DFT results

Compound & Symmetry & Method & Remark & Heat of formation [eV per atom] \\
\hline
Sc4AlN5 & I4/m & PBEsol & - & -1.87 \\
PbNi$_{5}$Ge & P4/mmm & r2SCAN & - & 0.02 \\
AuSrO$_{2}$ & R$\bar{3}$m & HSE06 & - & -1.22 \\
ordered Ga$_{0.2}$Al$_{0.8}$P$_{0.2}$As$_{0.8}$ & Imm2 & r²SCAN+D3(BJ) & doubtful: it includes the strain energy of another functional's geometry & -0.58 \\
ordered AlP$_{0.2}$Sb$_{0.8}$ & I$\bar{4}$ & HSE06 & - & -0.35 \\
Sc2PtGa & P4/mmm & WC & - & -0.98 \\
PtCo$_{2}$Ti$_{3}$Si$_{3}$ & Cm & PBEsol & - & -0.53 \\
CoPt$_{2}$NiSc$_{4}$ & R$\bar{3}$m & r2SCAN & - & -0.85 \\
InPtCu$_{7}$ & Imm2 & BLYP & doubtful: it includes the strain energy of another functional's geometry & 0.02 \\
BeHgS$_{2}$ & R3m & PBEsol+D3(BJ) & - & -0.59 \\
AlCoRu$_{2}$ & P4/mmm & optPBE-vdW & - & -0.18 \\
Al$_{2}$Ga$_{4}$InP$_{7}$ & R3m & SevenNet-0 (machine-learned potential) & - & -0.45 \\